Simulation summary

Compound & System & Method & Remark & Result \\
\hline
Al_3 cluster on TiN(111) with O at 100% of the next-layer N sites & lowest heaped or upright form & r2SCAN+rVV10 & an idealized termination & shortest Al-Al distance in the cluster 2.61 Å; d$_{min}$ to surface O 1.82 Å; Bader charge transfer from the cluster to the support (positive when the cluster loses electrons) 3.53 e; net spin magnetisation of the cluster by Hirshfeld partitioning 0.9 Bohr magnetons; adhesion energy of the cluster to the support, without cluster relaxation energy (positive = attractive) 6.08 eV \\
3-atom Al nucleus on Al(111) (homoepitaxy) & lowest flat-lying form & r2SCAN+rVV10 & - & shortest Al-Al distance in the cluster 2.70 Å; d$_{min}$ to surface Al 2.66 Å; net spin magnetisation of the cluster by Hirshfeld partitioning 0.0 Bohr magnetons; adhesion energy of the cluster to the support, without cluster relaxation energy (positive = attractive) 5.66 eV \\